First-principles data

When monoclinic CrSr2O5 [C2/m, #12] is calculated with r²SCAN, the atomic volume is 16.1 Å³ per atom.

When monoclinic Bi3YSe6 [P2_1/m, #11] is calculated with r²SCAN+rVV10, the atomic volume is 28.3 Å³ per atom.

When TlIn2NpO8 [Cmmm] is calculated with r²SCAN, the atomic volume is 13.7 Å³ per atom.

When tetragonal Au3La2Sr [P4/mmm, #123] is calculated with r²SCAN, the atomic volume is 27.3 Å³ per atom.

When orthorhombic AlScB4 [Pbam, #55] is calculated with r²SCAN, the atomic volume is 9.3 Å³ per atom.

We ran r²SCAN+rVV10 on monoclinic PuHoRb2Te4 [P2/m, #10] and found that its atomic volume is 37.4 Å³ per atom.

When monoclinic GaBa2Sb2 [C2/m, #12] is calculated with r²SCAN+rVV10, the atomic volume is 34.8 Å³ per atom.

When MnSn [P63/mmc] is calculated with r²SCAN, the atomic volume is 20.8 Å³ per atom.

We ran r²SCAN on rhombohedral Sc3Y4 [R-3, #148] and found that its atomic volume is 29.6 Å³ per atom.

We ran r²SCAN+rVV10 on triclinic C24H38N6O4P2PdS4 [P-1, #2] and found that its atomic volume is 10.1 Å³ per atom.

When monoclinic Mo2FeKO8 [C2/c, #15] is calculated with r²SCAN+U, the atomic volume is 16.6 Å³ per atom.

We ran r²SCAN+rVV10 on triclinic C21H13N3O2 [P-1, #2] and found that its atomic volume is 9.4 Å³ per atom.